- Si(100)(2×1) with H–Si–Si–H dimers after replacement of H by Br to a coverage of 3.4 × 10¹⁴ atoms/cm², recoil ejection of Br from the surface, 5.018 eV primary knock-on atom Br in the topmost position, 1 Br–Si bond to the slab, directed along the normal toward vacuum, 1.18 nm² cell, 0 K, one simulation: r2SCAN molecular dynamics force pulling the Br back (at 16.19 fs) 2.23 eV/Å, force pulling the Br back (at 31.59 fs) 2.23 eV/Å, force pulling the Br back (at 53.59 fs) 1.94 eV/Å, force pulling the Br back (at 77.79 fs) 1.47 eV/Å, force pulling the Br back (at 110.79 fs) 0.52 eV/Å